First-principles data

[r2SCAN+rVV10] monoclinic (P21/c) Hf0.5Zr0.5O2 with Ge on 6.25% of the cation sites and uncompensated vacancies on 3.12% of the O sites, stress-free, one quasi-random Hf15Zr15Ge2O62 cell: effective CN of Ge = 3.0, d_mean(Ge), bond length = 1.970 angstrom, effective CN of Hf = 6.6, d_mean(Hf), bond length = 2.123 angstrom, effective CN of Zr = 6.6, d_mean(Zr), bond length = 2.132 angstrom
[r2SCAN+rVV10] P21/c monoclinic phase of Hf0.5Zr0.5O2 with Ge dopants occupying 6.25% of cation sites, Hf15Zr15Ge2O64 SQS supercell, one configuration, matched to the polar phase's (001) plane at +1% biaxial strain, own lowest-energy orientation: effective CN of Ge = 5.6, d_mean(Ge), bond length = 1.920 angstrom, effective CN of Hf = 6.6, d_mean(Hf), bond length = 2.116 angstrom, effective CN of Zr = 6.5, d_mean(Zr), bond length = 2.124 angstrom
[r2SCAN+rVV10] P21/c monoclinic phase of ZrO2 with Ge dopants occupying 6.25% of cation sites, Zr30Ge2O64 SQS supercell, one configuration, matched to the polar phase's (111) plane at -1% biaxial strain, own lowest-energy orientation (remark: the monoclinic phase is strongly distorted): effective CN of Ge = 5.3, d_mean(Ge), bond length = 1.902 angstrom, effective CN of Zr = 6.2, d_mean(Zr), bond length = 2.123 angstrom, effective CN of O = 3.1, d_mean(O), bond length = 2.105 angstrom